DFT results

crystal & symmetry & method & result \\
\hline
Li$_4$MnTaO$_6$ & #5 & r2SCAN+U & E_above_hull 32 meV atom⁻¹; density ρ 5.40 g/cm3; formation enthalpy with spin-orbit coupling -2.549 eV per atom \\
ErNiGe2 & Immm & r2SCAN & unscreened free-carrier plasma energy ħω_p 4.03 eV; minimum unscreened plasma energy over polarizations 2.90 eV; energy of the lowest-lying plasmon 16.80 eV; solar absorptance of an opaque sample 46 %; visible transmittance T$_{vis}$ at a film thickness of 10 nm 24 %; width of the hyperbolic region 0.00 eV \\